Computed values

HSE06 + transition-state theory with r²SCAN prefactors gives interstitial H in a-InGaZnO4 at a reduced density of 5.53 g/cm³ (168-atom supercell, sample 2) (remark: a learned potential made the glass; the activation energy is too high, to judge by measurements) a log10 of the defect's diffusivity in cm²/s (charge +1, at 100 °C) of -18.4, a log10 of the defect's diffusivity in cm²/s (charge +1, at 200 °C) of -15.0 and a log10 of the defect's diffusivity in cm²/s (charge +1, at 300 °C) of -12.7.